DFT results

| Compound | Case | Method | Remark | Energy difference between the polarities (polarized up minus down) [J/m²] |
|---|---|---|---|---|
| shorted FeCAP made of (111)-oriented Pca21 HfO2 and Ru(0001) electrodes | 6 cation planes thick, hcp Ru strained to fit the film, abrupt single-domain model, polarization counted from cubic fluorite, with 1 O removed for each outermost cation at its top interface | PBEsol with a finer k-mesh on r²SCAN+rVV10 geometries | not checked against measurements | 0.29 |